| Crystal | Space group | System | Method | Remark | Result |
|---|---|---|---|---|---|
| α-cristobalite SiO2(101) with 4.9 Si-H per nm² | - | reaction aniline → NHPh* + H* (by N-H scission, opening one of the surface's Si-O bonds), 1.63 nm² cell, gas at 10 Pa | transition-state theory on HSE06-D3(BJ)//r²SCAN+rVV10 | r2SCAN+rVV10 missed its lab check on sticking probabilities; with estimated vibrations | log10(k/s⁻¹) from the adsorbed state at 250 °C -6.4 |
| Si₃₆N₂₂C₂₈H₅₄ model of a-SiCN:H at 39 at% H | - | reaction Si-CH3 + HCl → Si-Cl + CH4 of one molecule with one Si-CH3 bond, at one 1.87 Å bond picked as typical, with the attacked Si bonded to 1 H and 3 C, and the leaving C to 3 H and 1 Si at angles of 105°, 113° and 114° to the bond, in the product | r²SCAN+rVV10 | the glass is a bond-switching model | distance from the molecule-derived Cl to the attacked Si site 2.09 Å |
| InGaZnO4 | P2/m | Sn on In's site next to a vacancy of Zn, with its cations ordered, in its lowest form at each charge | r2SCAN | not checked against measurements | relaxation volume ΔV_rel of the -1 charge state, Fermi energy at the valence band edge -3.8 Å3; charge-state -1 relaxation volume, Fermi level pinned to the conduction band edge -7.0 Å3; strain derivative of the defect formation energy, dE_f/dε, for biaxial tension in the (001) plane, q = -1, EF at the VBM -33 meV/%; first derivative of the defect formation energy with respect to tensile strain, [100] uniaxial stress, q = -1, Fermi level pinned at the top of the valence band -8 meV/% |
| wurtzite Al₀.₈₃Sc₀.₁₇N alloyed with In at 12.5% of the cation sites | - | stress-free, Al₃₄Sc₈In₆N₄₈ SQS supercell, one configuration | r2SCAN | - | static relative permittivity εr normal to c at constant strain 9.11; static dielectric constant along c at fixed strain 11.27 |